ScAuSe2 (space group R-3m) was studied in HSE06, where its average volume per atom equals 26.4 Å^3/atom. NaPd3B (space group P6/mmm) was studied in PET-OMAD-S (machine-learned potential), where its average volume per atom equals 14.5 Å^3/atom. Within PBEsol, Ta2Ti3C2N3 (space group P-6m2) is found to have a formation energy per atom of -0.98 eV/atom. BaSr3O4 (space group Pm-3m) was studied in PET-MAD-S 1.6 (machine-learned potential), where its average lattice thermal conductivity at 300 K equals 4.093 W/(m K) and its isotropic average of the lattice thermal conductivity tensor at 300 K in the absence of isotopic disorder equals 4.099 W/(m K).